Computed values

compound & case & method & remark & segregation energy relative to the same defect in bulk TiSi$_{2}$ (negative = favourable) [eV] \\
\hline
diffusion of the pair of substitutional Cl and a vacancy on Ti sites along the (131) twin boundary in C54 TiSi2 & with a the shortest axis and c the longest & PBEsol & not checked against measurements; may depend on the cell's width; the defect's lowest form includes an antisite, and might come apart & -1.92 \\